Relaxed structures from a DFT study of SiH3SiH2SiH2 adsorbed on Ni/Si-terminated NiSi(111) precovered with 7.8 Ni per nm²

They can include metastable forms and reference structures, such as a clean host or a free molecule. Learned potentials proposed many of the starting structures, and made any amorphous part.

A slab (H7Ni51Si51), relaxed in rev-vdW-DF2 with the first 51 atoms held:
109
Lattice="12.2077 0 0 -3.6401 9.4845 0 0 0 25" pbc="T T F"
Si 10.925 0.632 6
Si 5.643 3.794 6
Si 0.36 6.955 6
Ni 10.224 2.833 6.214
Ni 4.942 5.995 6.214
Ni -0.341 9.156 6.214
Si 5.426 0.475 6.349
Si 0.144 3.637 6.349
Si 7.069 6.798 6.349
Si 1.746 1.488 6.425
Si 8.671 4.65 6.425
Si 3.389 7.811 6.425
Ni 3.874 2.291 6.56
Ni -1.409 5.453 6.56
Ni 5.516 8.614 6.56
Si 8.455 1.331 6.774
Si 3.172 4.492 6.774
Si -2.11 7.654 6.774
Ni 6.365 2.25 7.511
Ni 1.083 5.412 7.511
Ni 8.008 8.573 7.511
Ni -0.119 1.743 7.78
Ni 6.806 4.905 7.78
Ni 1.523 8.066 7.78
Si 9.998 2.662 8.517
Si 4.716 5.824 8.517
Si -0.567 8.985 8.517
Ni 2.372 1.702 8.731
Ni 9.297 4.863 8.731
Ni 4.015 8.025 8.731
Si 6.102 0.357 8.942
Si 4.499 2.505 8.866
Si 0.82 3.518 8.942
Si -0.783 5.667 8.866
Si 7.745 6.68 8.942
Si 6.142 8.828 8.866
Ni 8.229 1.16 9.077
Ni 2.947 4.321 9.077
Ni -2.336 7.483 9.077
Si 0.603 0.2 9.291
Si 7.528 3.361 9.291
Si 2.246 6.522 9.291
Ni 10.721 1.119 10.028
Ni 5.438 4.28 10.028
Ni 0.156 7.441 10.028
Ni 4.236 0.612 10.296
Ni -1.046 3.773 10.296
Ni 5.879 6.934 10.296
Si 2.147 1.531 11.033
Si 9.072 4.692 11.033
Si 3.789 7.854 11.033
Ni 6.722 0.583 11.245
Ni 1.455 3.743 11.234
Ni 8.375 6.907 11.26
Si 8.864 1.379 11.435
Si 5.204 2.393 11.398
Si 3.588 4.55 11.438
Si -0.073 5.548 11.431
Si -1.696 7.688 11.448
Si 6.858 8.717 11.38
Ni 0.42 0.05 11.615
Ni 7.339 3.2 11.621
Ni 2.052 6.363 11.632
Si -0.33 2.24 11.765
Si 6.573 5.402 11.807
Si 1.282 8.55 11.794
Ni 9.749 3.137 12.623
Ni -0.794 9.457 12.573
Ni 3.36 2.565 12.72
Ni 4.462 6.309 12.658
Ni 5 8.898 12.684
Ni -1.947 5.721 12.758
Si 6.423 0.264 13.512
Si 1.181 3.458 13.523
Ni 5.793 2.472 13.623
Si 8.172 6.543 13.572
Ni 7.501 8.754 13.579
Ni 0.486 5.678 13.691
Ni -0.495 1.861 13.934
Si 4.32 4.194 13.998
Ni 6.436 5.032 14.042
Ni 1.094 8.23 14.003
Si 0.981 0.134 14.077
Si 9.647 0.865 14.123
Si 7.868 3.305 14.086
Si -1.035 7.367 14.102
Si 2.551 6.492 14.166
Si -1.098 4.185 14.286
Si 5.846 7.403 14.292
Si 4.17 1.04 14.399
Ni 2.121 1.949 14.832
Ni 3.79 8.267 14.796
Ni 7.672 1.255 15.043
Ni 2.416 4.447 15.094
Ni 9.063 5.11 15.11
Ni 9.244 7.668 15.247
Ni 9.735 2.747 15.26
Ni 4.489 5.975 15.362
Ni -0.905 9.148 15.408
Si 6.351 5.238 16.394
H 8.403 7.999 16.621
H 10.11 2.429 16.77
H 4.841 5.875 16.919
Si 8.328 6.391 16.904
H 6.346 3.937 17.143
Si 9.751 4.055 17.083
H -1.178 4.525 17.696
H 8.78 3.791 18.19
H 8.767 6.375 18.337

A slab (H7Ni51Si51), relaxed in rev-vdW-DF2 with the first 51 atoms held:
109
Lattice="12.2077 0 0 -3.6401 9.4845 0 0 0 25" pbc="T T F"
Si 10.925 0.632 6
Si 5.643 3.794 6
Si 0.36 6.955 6
Ni 10.224 2.833 6.214
Ni 4.942 5.995 6.214
Ni -0.341 9.156 6.214
Si 5.426 0.475 6.349
Si 0.144 3.637 6.349
Si 7.069 6.798 6.349
Si 1.746 1.488 6.425
Si 8.671 4.65 6.425
Si 3.389 7.811 6.425
Ni 3.874 2.291 6.56
Ni -1.409 5.453 6.56
Ni 5.516 8.614 6.56
Si 8.455 1.331 6.774
Si 3.172 4.492 6.774
Si -2.11 7.654 6.774
Ni 6.365 2.25 7.511
Ni 1.083 5.412 7.511
Ni 8.008 8.573 7.511
Ni -0.119 1.743 7.78
Ni 6.806 4.905 7.78
Ni 1.523 8.066 7.78
Si 9.998 2.662 8.517
Si 4.716 5.824 8.517
Si -0.567 8.985 8.517
Ni 2.372 1.702 8.731
Ni 9.297 4.863 8.731
Ni 4.015 8.025 8.731
Si 6.102 0.357 8.942
Si 4.499 2.505 8.866
Si 0.82 3.518 8.942
Si -0.783 5.667 8.866
Si 7.745 6.68 8.942
Si 6.142 8.828 8.866
Ni 8.229 1.16 9.077
Ni 2.947 4.321 9.077
Ni -2.336 7.483 9.077
Si 0.603 0.2 9.291
Si 7.528 3.361 9.291
Si 2.246 6.522 9.291
Ni 10.721 1.119 10.028
Ni 5.438 4.28 10.028
Ni 0.156 7.441 10.028
Ni 4.236 0.612 10.296
Ni -1.046 3.773 10.296
Ni 5.879 6.934 10.296
Si 2.147 1.531 11.033
Si 9.072 4.692 11.033
Si 3.789 7.854 11.033
Ni 6.728 0.584 11.229
Ni 1.445 3.738 11.263
Ni 8.361 6.899 11.253
Si 8.863 1.386 11.446
Si 3.583 4.527 11.447
Si -0.068 5.549 11.398
Si -1.707 7.693 11.416
Si 6.841 8.712 11.415
Si 5.188 2.385 11.461
Ni 0.402 0.036 11.595
Ni 7.323 3.208 11.636
Ni 2.059 6.364 11.606
Si -0.354 2.235 11.779
Si 6.565 5.399 11.806
Si 1.314 8.56 11.783
Ni 9.729 3.149 12.644
Ni 4.476 6.31 12.58
Ni -0.806 9.452 12.595
Ni -1.929 5.741 12.707
Ni 4.998 8.897 12.725
Ni 3.307 2.564 12.807
Si 6.421 0.33 13.513
Si 1.211 3.442 13.58
Ni 0.548 5.662 13.614
Si 8.09 6.617 13.554
Ni 5.754 2.545 13.716
Ni 7.449 8.823 13.657
Si 0.944 0.228 13.964
Ni -0.543 1.917 13.96
Si 4.26 4.262 14.043
Ni 6.379 5.104 14.014
Si -0.948 7.334 13.976
Ni 1.11 8.269 13.992
Si 9.587 1.002 14.061
Si 7.837 3.367 14.139
Si 2.59 6.519 14.073
Si -1.094 4.231 14.287
Si 4.143 1.08 14.409
Si 5.81 7.388 14.411
Ni 9.07 5.125 14.836
Ni 3.754 8.323 14.822
Ni 7.653 1.317 15.087
Ni 2.024 2.011 15.131
Ni -2.852 7.666 15.091
Ni 2.366 4.536 15.241
Ni -0.944 9.134 15.329
Ni 9.683 2.788 15.406
Ni 4.351 6.024 15.392
H -1.802 8.242 16.361
Si -1.057 3.94 16.71
H 2.086 4.852 16.773
Si 1.242 3.381 16.863
Si 1.619 0.738 16.979
H 10.187 2.654 16.986
H 0.196 0.411 17.316
H -1.512 4.997 17.67
H 2.403 0.698 18.255
H 1.576 3.258 18.328
